Simulation summary

Be3 Se4 Zn1 (P-43m, no. 215) | perturbation theory (r2SCAN) | electronic permittivity, as AMSET was given it 5.8
Lu1 O6 Sb1 Sn1 (P312, no. 149) | perturbation theory (r2SCAN) | electronic permittivity, as AMSET was given it 3.8
cubic In2Ge2O7 | perturbation theory (r2SCAN) | electronic permittivity, as AMSET was given it 4.3
S1 Sc2 Se2 (Fddd, no. 70), temperature: 600, bands: hse06, carriers: electrons, doping: 19 | perturbation theory (r2SCAN) | electronic permittivity, as AMSET was given it 8.0
Cd3 Se1 Te2 (Cc, no. 9) | perturbation theory (r2SCAN) | electronic permittivity, as AMSET was given it 7.2
Ag2 Mg1 Si1 Te4 (I-42m, no. 121) | perturbation theory (r2SCAN) | electronic permittivity, as AMSET was given it 8.0
In2 P4 Sn1 Zn1 (I-42m, no. 121) | perturbation theory (r2SCAN) | electronic permittivity, as AMSET was given it 10.1
As2 O1 S2 (P-1, no. 2) | perturbation theory (r2SCAN) | electronic permittivity, as AMSET was given it 6.7
Bi1 Rh1 S1 (P2_13, no. 198) | perturbation theory (r2SCAN) | electronic permittivity, as AMSET was given it 24.3
Ag2 S3 Si1 (P2_1/c, no. 14) | perturbation theory (r2SCAN) | electronic permittivity, as AMSET was given it 6.0
Zn2SeS (P-4m2) | perturbation theory (r2SCAN) | electronic permittivity, as AMSET was given it 5.9
CuGa3P2Se2 (P-4m2), temperature: 300, bands: hse06, carriers: electrons, doping: 19 | perturbation theory (r2SCAN) | electronic permittivity, as AMSET was given it 9.4